Simulation summary

r2SCAN+rVV10 predicts that La₆Ge₃I₅ in C2/m has a ΔE_f of -1.4 eV/atom.

HSE gives Rb₄(O₂)Br₂ in I4/mmm a calculated band gap of 2.6 eV.

r²SCAN predicts that Rb₂BaPuO₆ in R-3 has a D_calc of 5.73 g/cm³, a decomposition energy (negative if stable) of 78 meV atom⁻¹ and an E_coh of 4.67 eV/atom.

r²SCAN gives CeCrB₄ in Pbam a D_calc of 6.35 g/cm³, a decomposition energy (negative if stable) of -15 meV atom⁻¹, an E_coh of 5.96 eV/atom and a DOS(E_F) of 0.62 per eV per atom.

r2SCAN+U gives VF₃ in Fd-3m a current spin polarization along the optimal direction of 0.0 %, a maximum altermagnetic splitting ΔE_max of 0.00 eV, a mean altermagnetic spin-splitting energy ⟨ΔE⟩ of 0.000 eV and a stabilization energy of the best altermagnetic state over the best non-altermagnetic state of -15.2 meV per magnetic atom.

HSE predicts that Zn4Sn3ON6 in I-4m2 has a calculated band gap of 1.3 eV.

GGA-PBE gives ZnHfF₆ in P-31c an average volume per atom of 15 Å³/atom.

G0W0@HSE06 gives CoCrF₆ in P-1 (start: HSE06) a HSE06+G0W0 band gap of 3.89 eV, a minimum spin-conserving direct band gap (HSE06+G0W0) of 3.92 eV, a spin splitting of the conduction band edge (HSE06+G0W0) of 3.98 eV and an energy separation between spin-up and spin-down valence band maxima from one-shot GW on HSE06 of 2.03 eV.

GGA-PBE predicts that TiCrB₃ in Cmcm has an elastic shear modulus of 230.3 GPa and a modulus of elasticity of 538 GPa.

r²SCAN predicts that YMo4C4 in I4/m (no spin) has a ΔE_f of -0.3 eV/atom.

r²SCAN predicts that Na₂RhH₅ in Fmm2 has a magnetic moment per atom of 0.0 μ_B/atom.

BEEF-vdW gives U2TaC3 in R-3m a D_calc of 14.25 g/cm³ and a DOS(E_F) of 1.07 per eV per atom.

r2SCAN+U+rVV10 predicts that WCl₄ in P-1 (remark: the magnetic order is undecided) has a spontaneous magnetization of 0.19 T and an energy gain of the FM state over the most stable alternative spin configuration of 0.0 meV per magnetic atom.

HSE gives Sr₂ScTaN₄ in P2/m an average volume per atom of 14 Å³/atom.

r2SCAN+D4 gives 3R-ZrCl₂ in R3m a D_calc of 4.10 g/cm³ and a decomposition energy (negative if stable) of -92 meV atom⁻¹.

HSE gives SrCa5P4 in P-3m1 a magnetic moment per atom of 0.0 μ_B/atom.